{"compound": "bare MgO(100)", "system": "surface Mg atom (bonded to 5 O, and to N of the adsorbate; level with the adsorbate-free surface's top heavy atom) beside intact adsorbed aniline, coverage 0.71 per nm²", "method": "r²SCAN ΔSCF on r²SCAN+rVV10 geometries", "remark": "its calibration, in a metal, may not carry over", "core-level Mg 2p3/2 binding energy (from the vacuum level of the adsorbate-free surface, calibrated to one measured line) [eV]": 53.54}